- triclinic Nb1 Pd2 Se5 Y1 [P1, no. 1]: r2SCAN+rVV10 atomic volume 22.7 A^3/atom
- monoclinic O7 V2 W1 [P2$_1$/c, no. 14]: r2SCAN+U+rVV10 atomic volume 10.5 A^3/atom